First-principles data

Rh2BeAl (P4/mmm) by derived from r2SCAN and from the RPA on formation and cohesion (on r2SCAN's orbitals) => heat of formation per volume by the RPA 12.01 kJ/cm³
Rh3PtAl4 (P4/mmm) by derived from r2SCAN and from the RPA on formation and cohesion (on r2SCAN's orbitals) => heat of formation per volume by the RPA 12.61 kJ/cm³